First-principles data

With r2SCAN, we obtain for a V<sub>2</sub>Ga<sub>5</sub>/AlGaSb<sub>2</sub>(001) Schottky junction an interfacial energy σ of 1.12 J m⁻².
Calculations on a Ti<sub>2</sub>Ga<sub>3</sub>/3C-SiC(100) Schottky junction with r2SCAN yield an interfacial energy σ of 1.62 J m⁻².
With r2SCAN, we obtain for a HfAl<sub>3</sub>/ZnO(0001) Schottky junction an interfacial energy σ of -3.48 J m⁻².
Calculations on a PtSi/Si(100) Schottky junction, with F segregated at the interface with r2SCAN yield an interfacial energy σ of 0.01 J m⁻².
Calculations on a Ni<sub>2</sub>Ge/c-BN(001) Schottky junction with r2SCAN yield an interfacial energy σ of 4.81 J m⁻².
With r2SCAN, we obtain for a MoRh<sub>3</sub>/InAs(100) Schottky junction an interfacial energy σ of 0.80 J m⁻².
Calculations on YAu on SiGe(001) with r2SCAN yield an interfacial energy σ of 0.08 J m⁻².
Calculations on a Ru<sub>2</sub>Si/CdZnTe<sub>2</sub>(001) Schottky junction with r2SCAN yield an interfacial energy σ of 1.40 J m⁻².
With r2SCAN, we obtain for a GdB<sub>2</sub>/ZnO(10-10) Schottky junction an interfacial energy σ of -1.78 J m⁻².
Calculations on a Nb<sub>3</sub>Te/AlN(000-1) Schottky junction with r2SCAN yield an interfacial energy σ of 2.23 J m⁻².
Calculations on YC2 on N-terminated diamond(111) with r2SCAN yield an interfacial energy σ of 3.65 J m⁻².
Calculations on an Ir<sub>2</sub>Si/AlN(0001) Schottky junction with r2SCAN yield an interfacial energy σ of 1.78 J m⁻².